Calculated properties

At the r2SCAN meta-GGA level, Ca2Zn3Ga5 [P-4m2] shows a bulk modulus of 64 GPa.

According to r2SCAN meta-GGA, TiMoAs2 [Pmc21, orthorhombic] has a bulk modulus of 143 GPa.

According to r2SCAN meta-GGA, ScZr2ZnO [P4/mmm] has a bulk modulus of 131 GPa.

At the r2SCAN+U level, CsU2O6 [Imma] shows a bulk modulus of 76 GPa.

According to r2SCAN meta-GGA, CaSn(SO4)2 [P-3m1, trigonal] has a bulk modulus of 65 GPa.

According to r2SCAN meta-GGA, KSbP2S6 [P21] has a bulk modulus of 15 GPa.

According to r2SCAN meta-GGA, BaPt4CuSn2 [R-3m, rhombohedral] has a bulk modulus of 98 GPa.

At the r2SCAN meta-GGA level, Nb6PdPt [Pm-3] shows a bulk modulus of 206 GPa.

At the r2SCAN meta-GGA level, Cu6GaSn [P-6m2, hexagonal] shows a bulk modulus of 136 GPa.

At the r2SCAN meta-GGA level, Ba4Au [Pm-3m, cubic] shows a bulk modulus of 15 GPa.

At the r2SCAN meta-GGA level, PdZr2S4 [Cm, monoclinic] shows a bulk modulus of 65 GPa.

According to r2SCAN meta-GGA, ZrPtAl5 [P4/mmm, tetragonal] has a bulk modulus of 123 GPa.

At the r2SCAN+U level, NiSbO4 [I41md, tetragonal] shows a bulk modulus of 186 GPa.

According to r2SCAN meta-GGA, Ca3Ni2Pd7 [R-3m, rhombohedral] has a bulk modulus of 111 GPa.

At the r2SCAN meta-GGA level, Sr2TaO3N [Cmcm, orthorhombic] shows a bulk modulus of 139 GPa.

According to r2SCAN meta-GGA, Rh3Pb2Se2 [R-3m] has a bulk modulus of 89 GPa.